DFT results

* K₄La₁₀Te₁₁ (No. 164), NSP calculation: r2SCAN+rVV10 formation energy -1.60 eV/atom
* NaMg₂Zr₃ (No. 187): r2SCAN+rVV10 calculated band gap 0.00 eV
* HfZr₃O₈ (No. 1): the study of doping limits (r2SCAN, against HSE06's band edges) n-type doping limit below the conduction-band bottom 0.03 eV, p-type doping limit above the valence-band top 1.03 eV
* Bi₂CrO₄(SeO₄)₂ (No. 15): r2SCAN+rVV10 bulk modulus 21 GPa
* Hg11Te12 (Pmm2): r2SCAN+rVV10 magnetic moment 0.00 μB/atom
* SiSe (No. 63): vdW-DF-cx density 3.67 g/cm³, energy above competing phases 43 meV/atom
* BaSrPt2O6 (P21/c): DFT-r2SCAN density 8.01 g/cm³, energy above competing phases 10 meV/atom, cohesive energy 4.94 eV/atom
* ScHf₆Pt₇Ge₇ (No. 44): DFT-r2SCAN density 12.24 g/cm³, energy above competing phases 18 meV/atom, cohesive energy 6.26 eV/atom, states at Fermi level 0.26 per eV per atom
* Pt11Ge6 (Amm2), neutral Pt vacancy, Pt-rich: DFT-r2SCAN formation energy 0.18 eV
* MgNb2O4 (Pbcn): DFT-PBEsol density 5.89 g/cm³, energy above competing phases -44 meV/atom
* Y6CrO12 (R-3), (21-31) surface, no spin: DFT-r2SCAN surface energy 0.78 J/m2
* Ni2Ga3 (P-3m1), (10-10) surface, no spin: DFT-r2SCAN work function 4.63 eV
* Ca₂₃HgSb₈(BO₃)₈ (No. 156): r2SCANh calculated band gap with spin-orbit coupling 1.14 eV, density 3.64 g/cm³, energy above competing phases 15 meV/atom
* B₃AsP₂(101̄0) (No. 156): DFT-r2SCAN surface energy 1.41 J/m2
* Ta2Co3Si2 (R3m): DFT-r2SCAN magnetic moment 0.43 μB/atom
* V₂SiO₅ (No. 70): r2SCAN+U magnetic moment 0.00 μB/atom